- Mg<sub>2</sub>AgAu (P4/mmm): DFT-PBEsol (remark: doubtful: the cell and its end members may not have kept one structure) mixing energy relative to MgAg and MgAu in the Pm-3m structure -5.738 meV atom⁻¹